DFT results

1. chalcopyrite lithium indium telluride, (110) surface plane, 13.8 Å thick film: PBEsol (remark: doubtful: it includes the strain energy of another functional's geometry) surface energy 0.3 J/m2
2. ReCoSi₂ (P2₁, No. 4), (001) surface plane, 4.7 Å thick film: MACE-MPA-0 (machine-learned potential) surface energy 2.4 J/m2
3. γ-yttrium disilicate, (010) surface plane, 5.4 Å thick film: MACE-MPA-0+D3(BJ) (machine-learned potential) surface energy 1.3 J/m2
4. Ti₄NbRu₅ (P4/m, No. 83), (101) surface plane, 8.4 Å thick film: MACE-MPA-0 (machine-learned potential) surface energy 2.6 J/m2
5. monoclinic strontium zinc tungstate, (010) surface plane, 5.6 Å thick film: PBEsol surface energy 1.0 J/m2
6. NaLiY₂Se₄ (C2/m, No. 12), (010) surface plane, 10.1 Å thick film: PBEsol surface energy 0.8 J/m2
7. tantalum monosulfide (P6̄m2, No. 187), (112̄0) surface plane, 4.9 Å thick film: PET-OMAD-S (machine-learned potential) surface energy 1.2 J/m2
8. PtNiCuZn (Pmm2, No. 25), (110) surface plane, 4.3 Å thick film: PET-OMat-S (machine-learned potential) surface energy 1.3 J/m2
9. TiW₂ (Fmmm, No. 69), (001) surface plane, 6.7 Å thick film: PBE surface energy 3.1 J/m2
10. NaSn2As2 (R-3m), (11-20) surface, 4.1 Å film: CHGNet 0.3.0 (machine-learned potential) surface energy 0.3 J/m2
11. NiAs-type chromium antimonide, (101̄0) surface plane, 10.4 Å thick film: PBE surface energy 0.9 J/m2
12. tin antimonide (P4/mmm, No. 123), (100) surface plane, 9.3 Å thick film: PET-OMat-S (machine-learned potential) surface energy 0.3 J/m2
13. Ga2NAs (P3m1), (11-20) surface, 7.1 Å film: PBEsol surface energy 0.1 J/m2
14. LiF (Fm-3m), (110) surface, 15.6 Å film: PBE (remark: doubtful: it includes the strain energy of another functional's geometry) surface energy 0.7 J/m2; vs measured: LiF (Fm-3m): surface energy = 0.34 J/m² (single crystal, solid-vapour)
15. CaSr₃ (Pm3̄m, No. 221), (111) surface plane, 3.4 Å thick film: PW91 surface energy 0.5 J/m2
16. HfTiSi2 (Pmc21), (010) surface, 15.3 Å film: PBEsol surface energy 2.6 J/m2
17. AlB₃P₂As₂ (R3m, No. 160), (112̄0) surface plane, 3.4 Å thick film: PBE+D3(BJ) (remark: doubtful: it includes the strain energy of another functional's geometry) surface energy 1.1 J/m2
18. TiGeSi (Imm2, No. 44), (010) surface plane, 7.0 Å thick film: PBE surface energy 1.6 J/m2
19. NaBiF4 (R-3m), (11-20) surface, 8.0 Å film: r2SCAN surface energy 0.3 J/m2
20. Sc₃InN₄ (R3̄m, No. 166), (112̄0) surface plane, 4.9 Å thick film: PBE surface energy 2.5 J/m2
21. WAlN₂ (P3m1, No. 156), (112̄0) surface plane, 6.0 Å thick film: PBE surface energy 1.3 J/m2
22. niobium arsenide (I4₁md, No. 109), (110) surface plane, 6.1 Å thick film: SevenNet-0 (machine-learned potential) surface energy 1.4 J/m2
23. face-centered cubic aluminum, (110) surface plane, 5.7 Å thick film: r2SCAN (remark: doubtful: it includes the strain energy of another functional's geometry) surface energy 1.0 J/m2; vs measured: Al (Fm-3m): mean surface energy = 1.1 J/m² (300 K, approximate)
24. scandium tantalate (Cmmm, No. 65), (100) surface plane, 6.7 Å thick film: r2SCAN surface energy 1.6 J/m2